1. (111) slab in vacuum with 5 cation layers cleaved from bulk cubic HfO<sub>2</sub> (space group P-43m), in-plane lattice relaxed, with areas as cut, bare, held to its symmetry: r²SCAN+rVV10 (remark: not checked against measurements) energy of the crystal that it was cut from relative to the bulk monoclinic (P21/c) phase 152.1 meV per cation
2. unsupported (001) nanosheet comprising 6 cationic layers of orthorhombic Pbcn-ZrO<sub>2</sub>, indexed on a 5.0 × 5.6 × 5.2 Å cell, bare: r²SCAN on r²SCAN+rVV10 geometries (remark: not checked against measurements) energy of the crystal that it was cut from relative to the bulk monoclinic (P21/c) phase 125.9 meV per cation